Compound; Symmetry; Functional; Remark; Result
ordered HgS0.5Se0.5; P-4m2; DFT-r2SCAN; without LO-TO splitting; highest phonon wavenumber at q = 0 (without LO–TO splitting) 224 cm-1
Pb3SrNb2O9; P-3m1; DFT-HSE06; -; calculated smallest direct gap 3.920 eV